crystal; case; method; remark; alloy formation energy referenced to the corresponding BN and BP sheets [meV/atom]
B6NP5; two-dimensional (2D) nanosheet; GFN1-xTB (tight binding); doubtful: the cell and its end members may not have kept one structure; 134.7